Calculations on RuNiCu₅Al (space group No. 25) (pressurized to 2 GPa) with r²SCAN yield an atomic volume of 11.8 Å³ per atom.
Calculations on YC (space group Fm-3m) with optB88-vdW yield an atomic volume of 16.4 Å³ per atom.
With rev-vdW-DF2, we obtain for ordered Si₃.₅Ge₀.₅C₃ (space group No. 160) (pressurized to 3 GPa) an atomic volume of 11.6 Å³ per atom.
With HISS, we obtain for NbCu₇ (space group No. 225) (remark: doubtful) an aggregate compressional wave velocity VP of 4.596 km s⁻¹, an isotropic aggregate VS of 2.253 km s⁻¹ and a θD^el of 319.1 K.
With EAM (force field), we obtain for Ag₁₂CuAu (space group No. 65) ([100] axis strained uniaxially by +1%) an energy difference ΔE with respect to the unstrained lattice of 0.261 meV/atom and a uniaxial normal stress (compression negative) of 0.501 GPa.
With HSE, we obtain for Sc3Pd2Ga4 (space group P-6) a computed bandgap energy of 0.00 eV.
With r²SCAN, we obtain for Mg₃W₂N₆ (space group No. 139) a density of states within about 0.4 eV of the Fermi energy of 0.067 states/eV per atom.
With GGA-PBEsol, we obtain for Ba₃HfTi₂O₉ (space group No. 38) ((010) biaxial strain, ε = -0.75%) a hole effective mass mh* harmonically averaged over directions of 1.284 m0, an energy difference ΔE with respect to the unstrained lattice of 1.744 meV/atom and an average in-plane stress (σxx + σyy)/2 (tensile > 0) of -2.542 GPa.
Experiment gives unstrained Mn2N (orthorhombic, Pbcn) an ordered moment of 1.6 μB (for Mn, 120 K). Calculations on Mn2N (space group Pnnm) (+1% biaxial strain in the (001) plane) with r²SCAN yield a density of states within about 0.2 eV of the Fermi energy of 0.414 states/eV per atom, a spin polarization ratio near the Fermi energy of 17.10 %, a largest on-site spin moment of 2.688 μB, an energy difference ΔE with respect to the unstrained lattice of 2.686 meV/atom and an average in-plane stress (σxx + σyy)/2 (tensile > 0) of 4.383 GPa.
With LDA, we obtain for CsCl-type VRu ([111] axis strained uniaxially by +2.4%) a density of states within about 0.2 eV of the Fermi energy of 1.622 states/eV per atom, an avg. Fermi velocity vF of 3.068 10⁵ m/s, an energy difference ΔE with respect to the unstrained lattice of 6.467 meV/atom and a uniaxial normal stress (compression negative) of 6.739 GPa.
Calculations on LiFeO₂ (space group No. 141) (↑↓↑↓ spin order) with r²SCAN (remark: doubtful: so small a gap may close between the k-points) yield a computed bandgap energy of 0.10 eV.
Calculations on Zr5SSe9 (space group P3m1) (at 1.5 GPa) with HSE06+D3 yield a computed Eg^dir of 1.598 eV.